Computed values

NbSiSb(1 0 1) surface (P4/nmm), t_film = 6.6 Å
functional: PBEsol
E_surf: 1.83 J m⁻²

Cs₄TlCl₅ (I4)
functional: HSE06
calculated E_gap: 5.28 eV

Be₃HgTe₂S₂ (Cmm2)
functional: r2SCAN
harmonic mean of the directional hole effective masses: 0.265 mₑ
Hill shear modulus: 32.33 GPa
Young's modulus E in the Hill approximation: 83.16 GPa
ΔE_mix vs. P-43m Be₃HgTe₄ and P-43m Be₃HgS₄: 78.84 meV/atom
Poisson's ratio (Voigt–Reuss–Hill average): 0.286
speed of sound (longitudinal, polycrystalline): 4.478 km/s

MgLa₂Al₇ (P-4m2), cadmium-for-aluminum substitution (Cd_Al) (site 1 of 5), 1 out of 28
functional: HSE06
N(E) within ~0.4 eV of EF: 0.384 states/eV per atom

Zr₅Te₆ (P-3m1), ruthenium-for-zirconium substitution (Ru_Zr) (site 1 of 4), 1 out of 15
functional: HSE06
remark: doubtful: it includes the strain energy of another functional's geometry
substitution energy: 3.43 eV

YFeCrSi₂(1 0 0) surface (I-4m2), t_film = 5.8 Å
functional: WC
magnetic moment: 0.68 μB per atom

FePd2Ni6 (C2/m), (010) surface, 5.3 Å film
functional: r2SCAN
E_surf: 2.31 J m⁻²

Ca2Pd4InSn, (10-10) film, about 8 Å thick, with Eu for the outermost Ca
functional: HSE06
magnetic moment: 0.91 μB per atom